| formula | symmetry | theory | formation energy [eV per atom] |
|---|---|---|---|
| BaO8Si3Sr | P2_1/c | r2SCAN meta-GGA | -3.16 |